G₀W₀@r2SCAN predicts that Cu9Zn5 (R-3m) (start: r²SCAN) has a lifetime of electrons at 2 eV by G0W0 of 14.2 fs, an inelastic mean free path of electrons at 2 eV by G0W0 of 15.5 nm, a lifetime of holes at 2 eV by G0W0 of 21.2 fs, an inelastic mean free path of holes at 2 eV by G0W0 of 4.8 nm and an inelastic mean free path of electrons at 5 eV by G0W0 of 4.0 nm. G₀W₀@r2SCAN predicts that Ta5CuGe2 (I4/mcm) (start: r²SCAN) has a lifetime of electrons at 2 eV by G0W0 of 10.7 fs, an inelastic mean free path of electrons at 2 eV by G0W0 of 4.1 nm, a lifetime of holes at 2 eV by G0W0 of 5.1 fs, an inelastic mean free path of holes at 2 eV by G0W0 of 1.0 nm and an inelastic mean free path of electrons at 5 eV by G0W0 of 0.6 nm. G₀W₀@r2SCAN predicts that Pt2Cu4Zn (C2/m) (start: r²SCAN) has a lifetime of electrons at 2 eV by G0W0 of 11.6 fs, an inelastic mean free path of electrons at 2 eV by G0W0 of 13.4 nm, a lifetime of holes at 2 eV by G0W0 of 8.1 fs, an inelastic mean free path of holes at 2 eV by G0W0 of 0.9 nm and an inelastic mean free path of electrons at 5 eV by G0W0 of 2.6 nm. G₀W₀@r2SCAN gives TiTa4Ge3 (I4/mcm) (start: r²SCAN) a lifetime of electrons at 2 eV by G0W0 of 10.8 fs, an inelastic mean free path of electrons at 2 eV by G0W0 of 2.7 nm, a lifetime of holes at 2 eV by G0W0 of 10.2 fs, an inelastic mean free path of holes at 2 eV by G0W0 of 1.9 nm and an inelastic mean free path of electrons at 5 eV by G0W0 of 0.4 nm. G₀W₀@r2SCAN gives ScTiN2 (R-3m) a lifetime of electrons at 2 eV by G0W0 of 2.5 fs, an inelastic mean free path of electrons at 2 eV by G0W0 of 0.6 nm, an inelastic mean free path of electrons at 5 eV by G0W0 of 0.5 nm, a lifetime of holes at 2 eV by G0W0 of 7.2 fs and an inelastic mean free path of holes at 2 eV by G0W0 of 4.0 nm. G₀W₀@r2SCAN gives AgTe2 (P-3m1) a lifetime of electrons at 2 eV by G0W0 of 3.0 fs, an inelastic mean free path of electrons at 2 eV by G0W0 of 1.7 nm, an inelastic mean free path of electrons at 5 eV by G0W0 of 2.3 nm, a lifetime of holes at 2 eV by G0W0 of 4.5 fs and an inelastic mean free path of holes at 2 eV by G0W0 of 3.8 nm. G₀W₀@r2SCAN gives KY2CCl2 (P6_3/mmc) (start: r²SCAN) a lifetime of electrons at 2 eV by G0W0 of 3.4 fs, an inelastic mean free path of electrons at 2 eV by G0W0 of 1.0 nm, a lifetime of holes at 2 eV by G0W0 of 6.7 fs, an inelastic mean free path of holes at 2 eV by G0W0 of 0.8 nm and an inelastic mean free path of electrons at 5 eV by G0W0 of 0.4 nm. G₀W₀@r2SCAN gives Lu2CN (P4/mmm) a lifetime of electrons at 2 eV by G0W0 of 6.0 fs, an inelastic mean free path of electrons at 2 eV by G0W0 of 5.4 nm, an inelastic mean free path of electrons at 5 eV by G0W0 of 2.4 nm, a lifetime of holes at 2 eV by G0W0 of 2.2 fs and an inelastic mean free path of holes at 2 eV by G0W0 of 0.7 nm. G₀W₀@r2SCAN gives SbTe4 (R-3m) a lifetime of electrons at 2 eV by G0W0 of 6.0 fs, an inelastic mean free path of electrons at 2 eV by G0W0 of 5.0 nm, an inelastic mean free path of electrons at 5 eV by G0W0 of 3.4 nm, a lifetime of holes at 2 eV by G0W0 of 7.0 fs and an inelastic mean free path of holes at 2 eV by G0W0 of 6.7 nm. G₀W₀@r2SCAN predicts that TiNiSb (P6_3mc) (start: r²SCAN) has a lifetime of electrons at 2 eV by G0W0 of 1.8 fs, an inelastic mean free path of electrons at 2 eV by G0W0 of 0.5 nm, a lifetime of holes at 2 eV by G0W0 of 7.2 fs, an inelastic mean free path of holes at 2 eV by G0W0 of 1.1 nm and an inelastic mean free path of electrons at 5 eV by G0W0 of 0.6 nm. G₀W₀@r2SCAN predicts that Bi2Sb2Te (R-3m) has a lifetime of electrons at 2 eV by G0W0 of 9.5 fs, an inelastic mean free path of electrons at 2 eV by G0W0 of 11.2 nm, an inelastic mean free path of electrons at 5 eV by G0W0 of 1.9 nm, a lifetime of holes at 2 eV by G0W0 of 6.9 fs and an inelastic mean free path of holes at 2 eV by G0W0 of 7.2 nm. G₀W₀@r2SCAN predicts that HfNb3C4 (P-3m1) has a lifetime of electrons at 2 eV by G0W0 of 9.3 fs, an inelastic mean free path of electrons at 2 eV by G0W0 of 3.6 nm, an inelastic mean free path of electrons at 5 eV by G0W0 of 1.0 nm, a lifetime of holes at 2 eV by G0W0 of 9.1 fs and an inelastic mean free path of holes at 2 eV by G0W0 of 4.4 nm.